Simulation summary

| crystal | space group | case | method | remark | result |
|---|---|---|---|---|---|
| Ni₆Nb₂Ta₅ | - | (101̄1)-oriented slab, slab thickness of about 8 Å, indexed in the ordered cell, Nb atoms nearest the surface replaced with V | PBEsol | - | density of states N(E) averaged over approximately EF ± 0.2 eV 1.234 states/eV per atom |
| orthorhombic AuZr₂C | Cmcm | - | HISS | - | density of states N(E) averaged over approximately EF ± 0.2 eV 0.408 states/eV per atom |
| Cu₄Mg₂Ca | - | (100)-oriented slab, slab thickness of about 13 Å, indexed in the ordered cell, Cu atoms nearest the surface replaced with Ag | LDA | - | density of states N(E) averaged over approximately EF ± 0.2 eV 0.431 states/eV per atom |
| monoclinic OsKOCl₄ | C2/m | 2D slab, number of layers: 2 | rVV10 | - | density of states N(E) averaged over approximately EF ± 0.2 eV 0.692 states/eV per atom |
| monoclinic Ni₅Co | P2/m | - | PBEsol+SOC | - | density of states N(E) averaged over approximately EF ± 0.2 eV 1.383 states/eV per atom; maximum site-projected spin moment 1.687 μ_B; largest single-atom μ_orb (magnitude) 0.071 μ_B |
| tetragonal Al₃Ni₂Ru₃Ti₂(110) | P4mm | film 4.3 angstroms in thickness | HSE06 | - | density of states N(E) averaged over approximately EF ± 0.2 eV 0.481 states/eV per atom |
| HfRhAs | P-62m | - | HSE06 | - | density of states N(E) averaged over approximately EF ± 0.2 eV 0.275 states/eV per atom |
| tetragonal Zn₄Sc₅La | P4/mmm | - | r²SCAN+SOC | - | density of states N(E) averaged over approximately EF ± 0.2 eV 0.888 states/eV per atom |
| Ti2Sn | I4/mmm | (001) surface, 4.5 Å film | HSE06 | - | density of states N(E) averaged over approximately EF ± 0.2 eV 1.009 states/eV per atom |
| WMoCr | P4/nmm | (100) surface, 9.1 Å film | r2SCAN | - | density of states N(E) averaged over approximately EF ± 0.2 eV 0.832 states/eV per atom |
| Zr2Ni2Sn | P42/mnm | (100) surface, 3.5 Å film | r2SCAN | - | density of states N(E) averaged over approximately EF ± 0.2 eV 1.113 states/eV per atom |
| tetragonal NbTiSb(100) | I4mm | film 3.5 angstroms in thickness | r2SCAN | - | density of states N(E) averaged over approximately EF ± 0.2 eV 0.834 states/eV per atom |
| Ti2Ni2GeSi | Pmc21 | (010) surface, 21.1 Å film | PBEsol | - | density of states N(E) averaged over approximately EF ± 0.2 eV 0.560 states/eV per atom |
| Hf4NiSn | P4/mcc | (101) surface, 4.2 Å film | vdW-DF3-opt2 | - | density of states N(E) averaged over approximately EF ± 0.2 eV 1.004 states/eV per atom |
| Au₂La | - | (110)-oriented slab, ca. 8 Å thick, outermost gold exchanged for copper | BEEF-vdW | - | density of states N(E) averaged over approximately EF ± 0.2 eV 0.837 states/eV per atom |
| tetragonal CuPd₄(110) | I4/mmm | film 7.7 angstroms in thickness | r2SCAN | - | density of states N(E) averaged over approximately EF ± 0.2 eV 1.471 states/eV per atom |
| Y6In3O2 | I4/mmm | (101) surface, 13.7 Å film | r2SCAN | - | density of states N(E) averaged over approximately EF ± 0.2 eV 0.578 states/eV per atom |
| hexagonal PdZr₆Se₂(101̄0) | P6̄2m | film 12.9 angstroms in thickness | r2SCAN | - | density of states N(E) averaged over approximately EF ± 0.2 eV 0.920 states/eV per atom |
| rhombohedral NbTa₂HfC₄(112̄0) | R3m | film 4.8 angstroms in thickness | r2SCAN | - | density of states N(E) averaged over approximately EF ± 0.2 eV 0.523 states/eV per atom |
| tetragonal In₂YBa(110) | P4/mmm | film 11.0 angstroms in thickness | PBEsol | - | density of states N(E) averaged over approximately EF ± 0.2 eV 0.604 states/eV per atom |
| tetragonal Pt₂CoZr(100) | I4/mmm | film 5.8 angstroms in thickness | r2SCAN | - | density of states N(E) averaged over approximately EF ± 0.2 eV 0.881 states/eV per atom; spin polarization near EF -10.18 %; maximum site-projected spin moment 2.110 μ_B |
| rhombohedral CuCo | R3̄m | - | HSE06 | doubtful: the cells may be in different spin or electronic states, so their differences needn't come from the stated change | density of states N(E) averaged over approximately EF ± 0.2 eV 0.336 states/eV per atom; spin polarization near EF -35.60 % |
| orthorhombic V₂TaGe₆ | C222 | - | r2SCAN | - | density of states N(E) averaged over approximately EF ± 0.2 eV 0.494 states/eV per atom |
| tetragonal AgNbZr₂ | P4/mmm | - | HSE06 | - | density of states N(E) averaged over approximately EF ± 0.2 eV 0.819 states/eV per atom; mean Fermi speed 4.372 10⁵ m/s |